{"formula": "BaClBr", "sg": "R-3m", "xc": "DFT (PBEsol)", "theoretical smallest direct gap [eV]": 5.029}